InGaZnO4 (P2/m), Si on Ga's site next to interstitial O, Ga and Zn ordered in rows, charge 0, spin 1/2, about C1 symmetry, nucleus: Ga with 5 O at 1.83 to 2.16 Å, 3.46 Å from the atom with the most spin
functional: r2SCAN on HSE06 geometries
remark: this charge is never the stable one; the isotropic part lacks core polarization; in a test radical the isotropic part was over 25% off the all-electron value
gallium-69 contact hyperfine constant: -48.4 MHz
Ga-69 dipolar hyperfine constant A_dip (A∥ = A_iso + 2A_dip): 2.82 MHz

zinc-blende GaP (F-43m), vacancy of Ga, charge -1, spin 1, about C3v symmetry, nucleus: Ga with 4 P at 2.36 to 2.37 Å, 4.58 Å from the atom with the most spin, mean of 6 alike
functional: DD-PBE0 on HSE06 geometries
remark: the isotropic part lacks core polarization
gallium-69 contact hyperfine constant: -4.18 MHz
Ga-69 dipolar hyperfine constant A_dip (A∥ = A_iso + 2A_dip): -0.12 MHz

monoclinic Ga2O3, O_i, charge -1, spin 1/2, about Ci symmetry, nucleus: Ga with 6 O at 1.93 to 2.15 Å, 2.53 Å from the atom with the most spin, mean of 2 alike
functional: PBEsol on HSE06 geometries
remark: this charge is never the stable one; the isotropic part lacks core polarization
gallium-69 contact hyperfine constant: -24.0 MHz
Ga-69 dipolar hyperfine constant A_dip (A∥ = A_iso + 2A_dip): -0.46 MHz

hexagonal GaN, O_N-V_Ga associate, charge +1, spin 3/2, about Cs symmetry, nucleus: Ga with 4 N at 1.93 to 1.95 Å, 1.94 Å from the atom with the most spin, mean of 2 alike
functional: hybrid DFT (HSE06)
remark: a state with opposed spins is lower; the ground state is unsure; the isotropic part lacks core polarization
gallium-69 contact hyperfine constant: -33.9 MHz
Ga-69 dipolar hyperfine constant A_dip (A∥ = A_iso + 2A_dip): 0.33 MHz

zinc-blende GaAs (F-43m), Ga on As's site, charge +1, spin 3/2, about Td symmetry, nucleus: Ga with 3 As at 2.44 Å and 1 Ga at 2.56 Å, 2.56 Å from the atom with the most spin, mean of 4 alike
functional: hybrid DFT (HSE06)
remark: the ground state is unsure; the isotropic part lacks core polarization
gallium-69 contact hyperfine constant: 56.6 MHz
Ga-69 dipolar hyperfine constant A_dip (A∥ = A_iso + 2A_dip): 21.5 MHz